First-principles data

the reaction Si2H6* → 2 SiH3* on Rh(211) precovered with 1.7 hfac per nm² (1.78 nm² cell, hfac: hexafluoroacetylacetonate) was studied in r2SCAN+rVV10//rev-vdW-DF2 (remark: not checked against measurements; an adsorbed state may be short-lived; only a state on top of the layer, and a chemisorbed one may have been missed; it may split as it lands; the layer has a lower arrangement that the search missed; the search may have missed a lower arrangement of the layer; the slab's lower magnetic state isn't used), where its reaction energy E_rxn, non-interacting separate adsorbates equals -5.28 eV.